Calculated properties

With r2SCAN+DMFT at 600 K with a fixed double counting, paramagnetic, with an assumed rate for phonons, we obtain for CoMn8 [I4/mmm, No. 139] a resistivity at 600 K by DMFT of 123 μΩ cm and a Seebeck coefficient at 600 K by DMFT of -6.6 μV/K.